## Al-doped Si (10^18 cm⁻³) grown at 1000 °C
VASP (PBEsol with hybrid band edges) results
log₁₀(p/cm⁻³): 17.93
acceptor ionization energy: 0.0327 eV
μ − μ_sat: -0.377 eV

## Na-doped SnS (10^19.9 cm⁻³) grown at 700 °C with an anion share of 1
VASP (PBEsol with hybrid band edges) results
log₁₀(p/cm⁻³): 20.03
acceptor ionization energy: 0.00140 eV
μ − μ_sat: -0.290 eV

## CdTe with 20% MgTe, doped with 10^20.6 cm⁻³ Li, grown at 1000 °C with anion share 1 and 10^0 bar of hydrogen, annealed at 600 °C
VASP (PBEsol) results
log₁₀(p/cm⁻³): 19.97
acceptor ionization energy: 0.0813 eV
log10 of the compensating charge density in cm⁻³: 19.86
log₁₀ of the solubility C_sol in cm⁻³: 21.43
μ − μ_sat: -0.136 eV

## GaSe, doped with 10^15.3 cm⁻³ P, grown at 600 °C with anion share 0
Our DFT code (r2SCAN) results
log₁₀(p/cm⁻³): 15.10
acceptor ionization energy: 0.193 eV
log10 of the compensating charge density in cm⁻³: 14.24
log₁₀ of the solubility C_sol in cm⁻³: 16.98
μ − μ_sat: -0.416 eV

## 550 °C-annealed GaAs with a GaP content of 20% and beryllium doping of 10^17.23 cm⁻³ (growth conditions: 900 °C, anion share 0.57, 10^−1 bar hydrogen)
VASP (PBEsol with hybrid band edges) results
log₁₀(p/cm⁻³): 17.20

## Zn-doped GaAs (10^18.05 cm⁻³) grown at 800 °C with an anion share of 0.7
VASP (PBEsol with hybrid band edges) results
log₁₀(p/cm⁻³): 17.99
log₁₀ of the solubility C_sol in cm⁻³: 20.16
μ − μ_sat: -0.907 eV

## Nb-doped WS2 (10^20.7 cm⁻³) grown at 1100 °C with an anion share of 0.7
VASP (PBEsol with hybrid band edges) results
log₁₀(p/cm⁻³): 20.70
log₁₀ of the solubility C_sol in cm⁻³: 20.44
μ − μ_sat: 0.185 eV

## P-doped CdTe (10^16.5 cm⁻³) grown at 700 °C with an anion share of 0.6
HSE (33% exact exchange) defect energies in mass action results
log₁₀(p/cm⁻³): 16.50
μ − μ_sat: -0.259 eV

## 4H-SiC, doped with 10^19.25 cm⁻³ Al, grown at 1870 °C with anion share 1
HSE06 defect energies in mass action results
log₁₀(p/cm⁻³): 18.06
log10 of the compensating charge density in cm⁻³: 14.91
μ − μ_sat: -0.514 eV

## Zn-doped GaSb (10^20.22 cm⁻³) grown at 700 °C with an anion share of 0.67
Our DFT code (r2SCAN) results
log₁₀(p/cm⁻³): 20.22
acceptor ionization energy: 0.0106 eV
log10 of the compensating charge density in cm⁻³: 14.95
μ − μ_sat: -0.462 eV

## 4H-SiC crystal grown in hydrogen (10^−1 bar, 1700 °C, anion share 0.5) with Al incorporated at 10^18.8 cm⁻³
Our DFT code (r2SCAN) results
remark: hydrogen from H2 or its compound with the anion, whichever gives it the lower chemical potential
log₁₀(p/cm⁻³): 18.08
acceptor ionization energy: 0.160 eV
log10 of the compensating charge density in cm⁻³: 12.91
μ − μ_sat: -0.964 eV

## Ga-doped Ge (10^20.06 cm⁻³) grown at 900 °C
VASP (PBEsol) results
log₁₀(p/cm⁻³): 20.06
log₁₀ of the solubility C_sol in cm⁻³: 20.96

## solid solution of 20 mol% GaSe in InSe, Cd-doped at a level of 10^17 cm⁻³, after growth at 325 °C with anion share 1
Our DFT code (r2SCAN) results
log₁₀(p/cm⁻³): 16.92
μ − μ_sat: 0.350 eV

## solid solution of 25 mol% MoS2 in WS2, Nb-doped at a level of 10^16 cm⁻³, after growth at 1025 °C with anion share 1
VASP (PBEsol with hybrid band edges) results
log₁₀(p/cm⁻³): 15.69
acceptor ionization energy: 0.184 eV
log₁₀ of the solubility C_sol in cm⁻³: 20.42
μ − μ_sat: -1.78 eV

## 4H polytype of SiC containing 10^19.5 Al atoms/cm³ and 10^17.2 Sn atoms/cm³ as dopants after growth at 1950 °C in a 10^−1 bar hydrogen ambient with anion share 0.5
VASP (PBEsol with hybrid band edges) results
remark: hydrogen from H2 or its compound with the anion, whichever gives it the lower chemical potential
log₁₀(p/cm⁻³): 16.98
acceptor ionization energy: 0.354 eV
log10 of the compensating charge density in cm⁻³: 16.97
μ − μ_sat: 0.254 eV

## GaAs, doped with 10^19.65 cm⁻³ Zn, grown at 900 °C with anion share 0.5 and 10^−1 bar of hydrogen, annealed at 400 °C
VASP (PBEsol with hybrid band edges) results
log₁₀(p/cm⁻³): 19.65
log10 of the compensating charge density in cm⁻³: 17.1
log₁₀ of the solubility C_sol in cm⁻³: 20.10
μ − μ_sat: -0.203 eV